Relaxed structures from a DFT study of CH3N(CH3)CH2CH2 adsorbed on Al-terminated Ni2Al3(10-11)

They can include metastable forms and reference structures, such as a clean host or a free molecule. Learned potentials proposed many of the starting structures, and made any amorphous part.

A slab (Al60C4H10NNi30), relaxed in rev-vdW-DF2 with the first 50 atoms held:
105
Lattice="11.7163 0 0 -5.5533 10.3166 0 0 0 25" pbc="T T F"
Al 5.361 1.13 6
Al 1.908 3.193 6
Al -1.546 5.256 6
Al 6.716 7.32 6
Al 3.262 9.383 6
Al 2.685 0.572 6.107
Al 8.154 1.882 6.054
Al -0.769 2.635 6.107
Al 4.7 3.946 6.054
Al 7.493 4.698 6.107
Al 1.246 6.009 6.054
Al 4.039 6.762 6.107
Al -2.208 8.072 6.054
Al 0.585 8.825 6.107
Al 6.055 10.136 6.054
Ni 9.837 0.777 7.418
Ni 6.383 2.841 7.418
Ni 2.929 4.904 7.418
Ni -0.524 6.967 7.418
Ni -3.978 9.031 7.418
Ni 7.162 0.221 7.528
Ni 3.708 2.284 7.528
Ni 0.254 4.348 7.528
Ni -3.2 6.411 7.528
Ni 5.063 8.474 7.528
Al 2.598 0.427 8.839
Al -0.856 2.49 8.839
Al 7.407 4.553 8.839
Al 3.953 6.617 8.839
Al 0.499 8.68 8.839
Al 5.391 1.179 8.892
Al 8.184 1.932 8.946
Al 1.937 3.243 8.892
Al 4.73 3.995 8.946
Al -1.517 5.306 8.892
Al 1.276 6.059 8.946
Al 6.746 7.369 8.892
Al -2.178 8.122 8.946
Al 3.292 9.433 8.892
Al 6.085 10.185 8.946
Ni 7.074 0.074 10.257
Ni 3.62 2.138 10.257
Ni 0.166 4.201 10.257
Ni -3.287 6.264 10.257
Ni 4.975 8.328 10.257
Ni 0.945 1.582 10.366
Ni 9.207 3.645 10.366
Ni 5.753 5.708 10.366
Ni 2.299 7.771 10.366
Ni -1.155 9.835 10.366
Al 8.1 1.792 11.65
Al 4.643 3.875 11.629
Al 1.192 5.941 11.633
Al 6.021 10.055 11.639
Al 2.605 0.418 11.694
Al 5.401 1.238 11.736
Al -0.84 2.51 11.702
Al 7.425 4.594 11.721
Al -1.48 5.347 11.743
Al 3.96 6.645 11.718
Al 6.772 7.424 11.749
Al -2.257 7.971 11.695
Al 3.338 9.476 11.744
Al 1.957 3.281 11.782
Al 0.53 8.735 11.78
Ni 9.902 0.868 13.249
Ni 0.829 1.397 13.207
Ni 6.438 2.92 13.229
Ni 9.091 3.46 13.178
Ni 5.629 5.512 13.203
Ni 2.17 7.588 13.231
Ni 2.979 4.99 13.27
Ni -0.518 7.058 13.268
Ni -3.892 9.104 13.314
Ni -1.241 9.625 13.251
Al 2.788 0.72 14.378
Al 5.464 1.057 14.393
Al -0.733 2.746 14.448
Al 4.514 3.596 14.381
Al -1.652 5.29 14.406
Al 1.032 5.699 14.365
Al 6.779 7.253 14.414
Al 3.187 9.412 14.415
Al 5.862 9.8 14.386
Al 8.034 1.657 14.456
Al 1.877 3.188 14.498
Al 7.488 4.698 14.499
Al 4.1 6.878 14.455
Al -2.296 7.93 14.697
Al 0.553 8.712 14.722
C 0.415 8.473 16.741
N -2.104 8.088 16.843
H -0.64 6.591 16.944
H -1.623 10.161 16.856
H 1.35 7.961 17.034
H -3.363 9.779 17.032
H -2.946 6.173 17.212
H 7.603 7.52 17.24
H 0.456 9.457 17.237
C -0.733 7.639 17.281
C -2.344 9.473 17.314
C -3.096 7.215 17.522
H -0.752 7.623 18.391
H -2.244 9.522 18.413
H -2.976 7.304 18.616

A slab (Al60C4H10NNi30), relaxed in rev-vdW-DF2 with the first 50 atoms held:
105
Lattice="11.7163 0 0 -5.5533 10.3166 0 0 0 25" pbc="T T F"
Al 5.361 1.13 6
Al 1.908 3.193 6
Al -1.546 5.256 6
Al 6.716 7.32 6
Al 3.262 9.383 6
Al 2.685 0.572 6.107
Al 8.154 1.882 6.054
Al -0.769 2.635 6.107
Al 4.7 3.946 6.054
Al 7.493 4.698 6.107
Al 1.246 6.009 6.054
Al 4.039 6.762 6.107
Al -2.208 8.072 6.054
Al 0.585 8.825 6.107
Al 6.055 10.136 6.054
Ni 9.837 0.777 7.418
Ni 6.383 2.841 7.418
Ni 2.929 4.904 7.418
Ni -0.524 6.967 7.418
Ni -3.978 9.031 7.418
Ni 7.162 0.221 7.528
Ni 3.708 2.284 7.528
Ni 0.254 4.348 7.528
Ni -3.2 6.411 7.528
Ni 5.063 8.474 7.528
Al 2.598 0.427 8.839
Al -0.856 2.49 8.839
Al 7.407 4.553 8.839
Al 3.953 6.617 8.839
Al 0.499 8.68 8.839
Al 5.391 1.179 8.892
Al 8.184 1.932 8.946
Al 1.937 3.243 8.892
Al 4.73 3.995 8.946
Al -1.517 5.306 8.892
Al 1.276 6.059 8.946
Al 6.746 7.369 8.892
Al -2.178 8.122 8.946
Al 3.292 9.433 8.892
Al 6.085 10.185 8.946
Ni 7.074 0.074 10.257
Ni 3.62 2.138 10.257
Ni 0.166 4.201 10.257
Ni -3.287 6.264 10.257
Ni 4.975 8.328 10.257
Ni 0.945 1.582 10.366
Ni 9.207 3.645 10.366
Ni 5.753 5.708 10.366
Ni 2.299 7.771 10.366
Ni -1.155 9.835 10.366
Al 8.096 1.811 11.629
Al 4.649 3.879 11.637
Al -2.236 7.992 11.635
Al 6.002 10.047 11.649
Al 2.613 0.447 11.702
Al -0.832 2.536 11.728
Al 1.979 3.291 11.728
Al 7.412 4.583 11.718
Al 1.192 5.913 11.694
Al 6.793 7.414 11.743
Al 0.515 8.687 11.714
Al 3.304 9.489 11.735
Al 5.411 1.219 11.78
Al -1.493 5.358 11.753
Al 3.985 6.669 11.779
Ni 9.888 0.858 13.224
Ni 0.823 1.392 13.193
Ni 9.088 3.452 13.189
Ni 5.625 5.521 13.245
Ni 2.213 7.567 13.244
Ni -3.91 9.123 13.247
Ni -1.268 9.649 13.207
Ni 6.429 2.929 13.272
Ni 2.932 4.998 13.272
Ni -0.439 7.034 13.305
Al 2.729 0.689 14.443
Al 7.979 1.561 14.386
Al 1.785 3.237 14.374
Al 4.476 3.626 14.372
Al -1.462 5.172 14.422
Al 6.66 7.339 14.415
Al -2.397 7.726 14.373
Al 0.665 8.934 14.428
Al 3.331 9.329 14.395
Al 5.914 9.885 14.447
Al 5.347 1.112 14.496
Al -0.792 2.618 14.522
Al 7.567 4.808 14.457
Al 1.167 5.891 14.705
Al 4.016 6.661 14.706
C 3.823 6.585 16.728
N 1.327 6.074 16.852
H 2.191 7.988 16.917
H -0.103 7.641 16.981
H 2.427 4.263 17.081
H 4.142 5.6 17.114
H 4.549 7.309 17.134
H 0.659 4.101 17.242
H -0.774 5.995 17.168
C 2.461 6.976 17.27
C 0.077 6.646 17.414
C 1.521 4.739 17.477
H 2.438 7.003 18.38
H 0.168 6.736 18.51
H 1.617 4.854 18.571

A slab (Al60C4H10NNi30), relaxed in rev-vdW-DF2 with the first 50 atoms held:
105
Lattice="11.7163 0 0 -5.5533 10.3166 0 0 0 25" pbc="T T F"
Al 5.361 1.13 6
Al 1.908 3.193 6
Al -1.546 5.256 6
Al 6.716 7.32 6
Al 3.262 9.383 6
Al 2.685 0.572 6.107
Al 8.154 1.882 6.054
Al -0.769 2.635 6.107
Al 4.7 3.946 6.054
Al 7.493 4.698 6.107
Al 1.246 6.009 6.054
Al 4.039 6.762 6.107
Al -2.208 8.072 6.054
Al 0.585 8.825 6.107
Al 6.055 10.136 6.054
Ni 9.837 0.777 7.418
Ni 6.383 2.841 7.418
Ni 2.929 4.904 7.418
Ni -0.524 6.967 7.418
Ni -3.978 9.031 7.418
Ni 7.162 0.221 7.528
Ni 3.708 2.284 7.528
Ni 0.254 4.348 7.528
Ni -3.2 6.411 7.528
Ni 5.063 8.474 7.528
Al 2.598 0.427 8.839
Al -0.856 2.49 8.839
Al 7.407 4.553 8.839
Al 3.953 6.617 8.839
Al 0.499 8.68 8.839
Al 5.391 1.179 8.892
Al 8.184 1.932 8.946
Al 1.937 3.243 8.892
Al 4.73 3.995 8.946
Al -1.517 5.306 8.892
Al 1.276 6.059 8.946
Al 6.746 7.369 8.892
Al -2.178 8.122 8.946
Al 3.292 9.433 8.892
Al 6.085 10.185 8.946
Ni 7.074 0.074 10.257
Ni 3.62 2.138 10.257
Ni 0.166 4.201 10.257
Ni -3.287 6.264 10.257
Ni 4.975 8.328 10.257
Ni 0.945 1.582 10.366
Ni 9.207 3.645 10.366
Ni 5.753 5.708 10.366
Ni 2.299 7.771 10.366
Ni -1.155 9.835 10.366
Al 8.098 1.813 11.64
Al 4.654 3.859 11.631
Al 1.196 5.929 11.633
Al -2.244 7.977 11.64
Al 5.996 10.054 11.626
Al 2.619 0.453 11.702
Al -0.865 2.492 11.68
Al 3.975 6.644 11.725
Al 6.768 7.427 11.729
Al 0.511 8.692 11.719
Al 5.414 1.214 11.763
Al 1.957 3.28 11.771
Al 7.44 4.607 11.771
Al -1.484 5.329 11.819
Al 3.307 9.474 11.769
Ni 9.89 0.848 13.25
Ni 0.838 1.391 13.165
Ni 6.423 2.903 13.237
Ni 2.972 4.974 13.248
Ni 5.65 5.503 13.208
Ni 2.195 7.568 13.212
Ni -3.935 9.128 13.205
Ni -1.268 9.644 13.201
Ni 9.079 3.489 13.275
Ni -0.485 7.038 13.298
Al 7.977 1.565 14.385
Al -0.696 2.734 14.363
Al 4.531 3.662 14.395
Al 1.043 5.661 14.367
Al 6.724 7.289 14.395
Al -2.407 7.805 14.389
Al 5.904 9.85 14.397
Al 2.703 0.607 14.468
Al 5.333 1.107 14.461
Al 1.92 3.139 14.485
Al 4.086 6.785 14.489
Al 0.633 8.887 14.462
Al 3.278 9.334 14.476
Al 7.405 4.61 14.679
Al -1.624 5.267 14.669
C 7.458 4.629 16.711
N -1.787 5.179 16.883
H 9.653 3.073 16.957
H 6.48 5.018 17.05
H -3.357 6.562 17.03
H 7.519 3.597 17.1
H -1.099 7.173 17.095
H -0.377 3.625 17.163
H 0.171 5.922 17.216
C 8.53 5.512 17.325
C -1.425 3.844 17.41
C -0.866 6.171 17.483
H 8.532 5.474 18.434
H -1.558 3.822 18.507
H -0.968 6.171 18.582
